DFT results

| formula | symmetry | case | functional | remark | ΔE_sub [eV] |
|---|---|---|---|---|---|
| A15 Nb3Si | Pm-3n | Sb substituting for Nb, 1 in 24 | PET-OMAD-S (machine-learned potential) | - | 0.76 |
| Cr2GaN | P63/mmc | Ni substituting for Cr, 1 in 16 | BEEF-vdW | doubtful: it includes the strain energy of another functional's geometry | -0.43 |
| gold indium bismuth antimonide Au4InBiSb2 | I4/mmm, tetragonal | Ag replacing Bi, 1/4 substitution | PBEsol | doubtful | 0.66 |
| BaPt2P3 | P21/c | Co substituting for Pt (site 1 of 3), 1 in 8 | PET-OMat-S (machine-learned potential) | - | 1.14 |